Calculated properties

Task: estimate the HSE06 result for Rh₃PO₇ in No. 160 (same cell size and shape as Co₃PO₇).
Answer: density of states within about 0.4 eV of the Fermi level 0.199 states/eV per atom

Task: estimate the PBEsol result for ordered Ta₁.₅Nb₀.₅Ru in No. 1.
Answer: volume 16 Å³ per atom